First-principles data

GaKGe (P63/mmc) by r2SCAN → electronic permittivity 16.96
Ba2SbCl (R-3m) by r2SCAN → electronic permittivity 6.16
Tl2CdSnSe4 (I-42m) by r2SCAN → electronic permittivity 8.49